{"compound": "Ca-Au-Al compound CaAuAl", "space_group": "P4/nmm", "method": "r2SCAN", "states at Fermi level with spin-orbit coupling [per eV per atom]": 0.47}
{"compound": "Mg-Ga-Sn compound Mg6GaSn", "space_group": "Amm2", "method": "r2SCAN", "states at Fermi level with spin-orbit coupling [per eV per atom]": 0.35}
{"compound": "W-Fe compound WFe3", "space_group": "Fm-3m", "method": "r2SCAN", "states at Fermi level with spin-orbit coupling [per eV per atom]": 0.66, "cohesive energy with spin-orbit coupling [eV/atom]": 5.23}
{"compound": "Hf6PtZn5", "space_group": "Immm", "method": "r2SCAN", "states at Fermi level with spin-orbit coupling [per eV per atom]": 0.65, "cohesive energy with spin-orbit coupling [eV/atom]": 4.39}
{"compound": "Ti2TaC2", "space_group": "C2/c", "method": "r2SCAN", "states at Fermi level with spin-orbit coupling [per eV per atom]": 0.41, "cohesive energy with spin-orbit coupling [eV/atom]": 7.21}
{"compound": "TaFe4Pd", "space_group": "F-43m", "method": "r2SCAN", "states at Fermi level with spin-orbit coupling [per eV per atom]": 0.36}
{"compound": "Ba2Rh3AgBi4", "space_group": "P-4m2", "method": "r2SCAN+rVV10", "states at Fermi level with spin-orbit coupling [per eV per atom]": 0.65}
{"compound": "Sr-La-Au compound SrLa5Au6", "space_group": "Cmmm", "method": "r2SCAN", "states at Fermi level with spin-orbit coupling [per eV per atom]": 0.74}
{"compound": "Ti-Ta-Mo compound TiTaMo", "space_group": "Cm", "method": "r2SCAN", "states at Fermi level with spin-orbit coupling [per eV per atom]": 1.13}
{"compound": "Rb2Pu2F7 (rubidium plutonium fluoride)", "space_group": "Cmmm", "method": "r2SCAN", "states at Fermi level with spin-orbit coupling [per eV per atom]": 0.67}
{"compound": "BaLa5Te8 (barium lanthanum telluride)", "space_group": "I-4", "method": "r2SCAN+rVV10", "states at Fermi level with spin-orbit coupling [per eV per atom]": 0.62}
{"compound": "BaAuSn2Ge (barium gold tin germanide)", "space_group": "I4mm", "method": "r2SCAN", "states at Fermi level with spin-orbit coupling [per eV per atom]": 0.21}
{"compound": "Ta-Mo compound TaMo7", "space_group": "P4/mmm", "method": "r2SCAN", "states at Fermi level with spin-orbit coupling [per eV per atom]": 0.44}
{"compound": "SrZn4Sn3", "space_group": "P4/mmm", "method": "r2SCAN", "states at Fermi level with spin-orbit coupling [per eV per atom]": 0.27}
{"compound": "CaPt2Si2", "space_group": "I4/mmm", "method": "r2SCAN", "states at Fermi level with spin-orbit coupling [per eV per atom]": 0.38, "cohesive energy with spin-orbit coupling [eV/atom]": 5.26}
{"compound": "Y2NiSb (yttrium nickel antimonide)", "space_group": "Amm2", "method": "r2SCAN", "states at Fermi level with spin-orbit coupling [per eV per atom]": 0.54}